At the DFT (r2SCAN) level, Ge3SiO8 in P3221 shows a Si–O nearest-neighbor distance of 1.62 Å and a Ge–O nearest-neighbor distance of 1.73 Å. According to r2SCAN+rVV10, Ca2N in R-3m has a Ca–N nearest-neighbor distance of 2.41 Å. At the DFT (r2SCAN) level, PdEuH3 in Pm-3m, no. 221 shows a Pd–H nearest-neighbor distance of 1.89 Å and a Eu–H nearest-neighbor distance of 2.68 Å. At the r2SCAN+rVV10 level, Ca2P2S6 in C2/m shows a P–S nearest-neighbor distance of 2.03 Å and a Ca–S nearest-neighbor distance of 2.83 Å. According to DFT (r2SCAN), Cu12Sb4S13 in I-43m, no. 217 has a Cu–S nearest-neighbor distance of 2.24 Å and a Sb–S nearest-neighbor distance of 2.46 Å. According to DFT (r2SCAN), Sc6SeS5 in C2/m has a Sc–S nearest-neighbor distance of 2.53 Å and a Sc–Se nearest-neighbor distance of 2.73 Å. According to DFT (r2SCAN), effenbergerite (Han blue) has a Si–O nearest-neighbor distance of 1.59 Å, a Cu–O nearest-neighbor distance of 1.92 Å and a Ba–O nearest-neighbor distance of 2.73 Å. At the DFT (r2SCAN) level, TiBa2OF6 in Cc, no. 9 shows a Ti–O nearest-neighbor distance of 1.73 Å, a Ti–F nearest-neighbor distance of 1.90 Å and a Ba–F nearest-neighbor distance of 2.58 Å. According to r2SCAN+rVV10, PdBa4P in P2/m, no. 10 has a Ba–P nearest-neighbor distance of 3.13 Å and a Ba–Pd nearest-neighbor distance of 3.15 Å. At the DFT (r2SCAN) level, barium hexafluororhodate(IV) in R-3m, no. 166 shows a Rh–F nearest-neighbor distance of 1.92 Å and a Ba–F nearest-neighbor distance of 2.80 Å. According to DFT (r2SCAN), ScO in Pmmn has a Sc–O nearest-neighbor distance of 2.06 Å. According to r2SCAN+rVV10, Hg2SbF5 in P1, no. 1 has a Sb–F nearest-neighbor distance of 1.95 Å, a Hg–F nearest-neighbor distance of 2.29 Å and a NN Hg–Hg separation of 2.58 Å. At the DFT (r2SCAN) level, Fe2La3O10 in C2/m, no. 12 shows a Fe–O nearest-neighbor distance of 1.81 Å and a La–O nearest-neighbor distance of 2.38 Å. At the DFT (r2SCAN) level, CuSr2Si2O7 in P-42_1m, no. 113 shows a Si–O nearest-neighbor distance of 1.60 Å, a Cu–O nearest-neighbor distance of 1.92 Å and a Sr–O nearest-neighbor distance of 2.56 Å. According to DFT (r2SCAN), Sr3Si4P6 in P2_1/m, no. 11 has a Si–P nearest-neighbor distance of 2.23 Å and a Sr–P nearest-neighbor distance of 3.01 Å. At the DFT (r2SCAN) level, Ti3SiN2 in P63/mmc shows a Ti–N nearest-neighbor distance of 2.09 Å and a Ti–Si nearest-neighbor distance of 2.64 Å. According to r2SCAN+rVV10, OsTlO3 in R-3, no. 148 has an Os–O nearest-neighbor distance of 1.96 Å and a Tl–O nearest-neighbor distance of 2.51 Å. According to DFT (r2SCAN), Magnéli phase V5O9 has a V–O nearest-neighbor distance of 1.75 Å. According to r2SCAN+rVV10, IrCl6F2 in P2_1/c, no. 14 has an Ir–F nearest-neighbor distance of 1.91 Å, a NN Cl–Cl separation of 2.18 Å and an Ir–Cl nearest-neighbor distance of 2.31 Å. According to r2SCAN+rVV10, copper metasilicate in Pmma, no. 51 has a Si–O nearest-neighbor distance of 1.62 Å and a Cu–O nearest-neighbor distance of 1.91 Å. According to r2SCAN+rVV10, PaHSe2 in R3m, no. 160 has a Pa–H nearest-neighbor distance of 2.24 Å and a Pa–Se nearest-neighbor distance of 2.85 Å. According to DFT (r2SCAN), Pt2BaP3 in P2_1/c, no. 14 has a NN P–P separation of 2.21 Å, a Pt–P nearest-neighbor distance of 2.31 Å and a Ba–P nearest-neighbor distance of 3.14 Å. At the DFT (r2SCAN) level, RuSb in Pnma, no. 62 shows a Ru–Sb nearest-neighbor distance of 2.62 Å. At the DFT (r2SCAN) level, Sr-122 in I4/mmm, no. 139 shows a Fe–As nearest-neighbor distance of 2.43 Å and a Sr–As nearest-neighbor distance of 3.31 Å. According to DFT (r2SCAN), beta-lead dioxide in P4_2/mnm, no. 136 has a Pb–O nearest-neighbor distance of 2.17 Å. At the DFT (r2SCAN) level, monoclinic zirconia in P2_1/c, no. 14 shows a Zr–O nearest-neighbor distance of 2.05 Å. According to DFT (r2SCAN), Zr2Se in Pnnm has a Zr–Se nearest-neighbor distance of 2.74 Å. At the r2SCAN+rVV10 level, InPbBr2Cl in Cmcm, no. 63 shows a Pb–Cl nearest-neighbor distance of 2.87 Å, a Pb–Br nearest-neighbor distance of 3.03 Å and an In–Cl nearest-neighbor distance of 3.11 Å. At the r2SCAN+rVV10 level, rock salt americium antimonide shows an Am–Sb nearest-neighbor distance of 3.17 Å. According to r2SCAN+rVV10, PbY2I2 in R-3m has a Pb–Y nearest-neighbor distance of 3.05 Å and an Y–I nearest-neighbor distance of 3.18 Å. According to DFT (r2SCAN), CoZrP in Pnma, no. 62 has a Co–P nearest-neighbor distance of 2.28 Å and a Zr–P nearest-neighbor distance of 2.66 Å. At the DFT (r2SCAN) level, strontium nitrate in Pa-3, no. 205 shows a N–O nearest-neighbor distance of 1.25 Å and a Sr–O nearest-neighbor distance of 2.71 Å.